{"formula": "tetragonal Cu3RhMg4", "sg": "P4/mmm, tetragonal", "case": "substitutional Fe impurity at the Rh site, 1 of 4 replaced", "xc": "AM05", "density of states within about 0.4 eV of the Fermi energy [states/eV per atom]": 0.446, "spin polarisation of the electronic states near the Fermi level [%]": -15.85, "total spin magnetic moment of the cell [μ_B]": 2.521, "maximum site-projected spin moment [μ_B]": 2.408}
{"formula": "hexagonal Cu2Ti", "sg": "P6/mmm, hexagonal", "case": "(10-10) face, 14.5 Å thick", "xc": "r²SCAN+D3(BJ)-ATM", "calculated bandgap energy [eV]": 0.00}
{"formula": "tetragonal CdS", "sg": "P4_2/mnm, tetragonal", "case": "(001) face, 10.4 Å thick", "xc": "HISS", "remark": "doubtful: it includes the strain energy of another functional's geometry", "surface energy γ [J/m2]": 0.50}
{"formula": "rhombohedral La5NS4", "sg": "R-3m, rhombohedral", "case": "(11-20) face, 4.0 Å thick", "xc": "PET-OMat-S (machine-learned potential)", "surface energy γ [J/m2]": 0.79}
{"formula": "Pt", "sg": "Fm-3m", "case": "(311) surface, 4.7 Å film", "xc": "r²SCAN", "density of states within about 0.2 eV of the Fermi energy [states/eV per atom]": 1.375}
{"formula": "ZrNb5N6", "sg": "P-6m2", "case": "neutral Nb vacancy (site 3 of 3), 48-atom cell", "xc": "r²SCAN", "mean radial displacement of the defect's first coordination shell (positive outward) [Å]": 0.052, "maximum atomic displacement in the host lattice [Å]": 0.084}
{"formula": "tetragonal Ga3AuBa2Ge4", "sg": "P-4m2, tetragonal", "case": "neutral vacancy on the Ga sublattice (5-fold site), supercell size: 30 atoms, reference: pure elements", "xc": "r²SCAN", "E_f [eV]": 1.13}
{"formula": "tetragonal Ti2Y2O5S2", "sg": "I4/mmm, tetragonal", "xc": "r²SCAN+rVV10", "volume per atom [Å³/atom]": 14.7}
{"formula": "PdCoNiSn4", "sg": "P1", "xc": "MACE-MPA-0 (machine-learned potential)", "mixing energy relative to PdNi2Sn4 and PdCo2Sn4 in the C2/m structure [meV/atom]": -1.952}
{"formula": "tetragonal Nb14TaSb", "sg": "P4/mmm, tetragonal", "case": "neutral vacancy on the Nb sublattice (site 1 of 5), supercell size: 32 atoms, reference: pure elements", "xc": "PBEsol", "E_f [eV]": 2.95}
{"formula": "orthorhombic WMnO4", "sg": "Cmcm, orthorhombic", "case": "neutral W interstitial, 36-site supercell", "xc": "r²SCAN", "remark": "not the ground state", "total spin magnetic moment of the cell [μ_B]": 30, "maximum site-projected spin moment [μ_B]": 4.329}
{"formula": "tetragonal Au2BaO2", "sg": "I4_1/amd, tetragonal", "case": "neutral vacancy on the Ba sublattice, supercell size: 30 atoms, reference: pure elements", "xc": "LDA", "remark": "doubtful: it includes the strain energy of another functional's geometry", "E_f [eV]": 6.10}
{"formula": "rhombohedral Sn2ZnNi4Y", "sg": "R-3m, rhombohedral", "xc": "HSE06", "density of states within about 0.2 eV of the Fermi energy [states/eV per atom]": 0.425}
{"formula": "tetragonal Ni5Pt3", "sg": "P4/mmm, tetragonal", "xc": "PBEsol", "volume per atom [Å³/atom]": 12.3}
{"formula": "monoclinic CuSe2Cl", "sg": "P2_1/c, monoclinic", "xc": "HSE06+D3(BJ)", "calculated Eg^dir [eV]": 1.648, "experimental value": "optical gap 1.6 eV (single crystal, 298 K, spectral reflectance)"}
{"formula": "Ta2S", "case": "sheet", "xc": "vdW-DF3-opt2", "remark": "doubtful: it includes the strain energy of another functional's geometry", "enthalpy of formation [eV per atom]": -0.60}
{"formula": "orthorhombic PbSn3Ir", "sg": "Aem2, orthorhombic", "xc": "PET-MAD-S 1.6 (machine-learned potential)", "vt (polycrystal) [km s⁻¹]": 1.722, "θD from elastic constants [K]": 197.1}
{"formula": "tetragonal UAsS", "sg": "P4/nmm, tetragonal", "case": "(001) face, 7.9 Å thick", "xc": "PBEsol", "magnetization M [μB per atom]": 0.79}
{"formula": "monoclinic Al2GaIn4N7", "sg": "Cm, monoclinic", "xc": "r²SCAN", "unit cell dimension a [Å]": 14.67, "b [Å]": 3.334, "c-axis length [Å]": 8.248}
{"formula": "orthorhombic CuCaSrGe2Si", "sg": "Fmmm, orthorhombic", "case": "substitutional Ti impurity at the Ca site, 1 of 4 replaced", "xc": "r²SCAN", "unit cell dimension a [Å]": 8.236, "b [Å]": 8.854, "c-axis length [Å]": 14.22, "mean dopant-site bond length (CN = 12) [Å]": 3.154, "volume change per atom [%]": -2.841}
{"formula": "A15 Nb3Si", "sg": "Pm-3n", "case": "Ge substituting for Si, 1 in 8", "xc": "HSE06", "substitution energy E_sub [eV]": 0.20}
{"formula": "tetragonal Ir2YP2", "sg": "P4/nmm, tetragonal", "xc": "r²SCAN", "enthalpy of formation [eV per atom]": -1.10}
{"formula": "monoclinic ordered La4PtSeTe1.5S0.5", "sg": "C2/m, monoclinic", "xc": "PBEsol", "density of states within about 0.4 eV of the Fermi energy [states/eV per atom]": 0.701, "mixing energy relative to La4PtSeS2 and La4PtSeTe2 in the Imma structure [meV/atom]": 40.52}
{"formula": "orthorhombic AgY2Se", "sg": "Cmcm, orthorhombic", "xc": "PBEsol", "remark": "without LO-TO splitting", "ω_max(Γ) [cm^-1]": 208}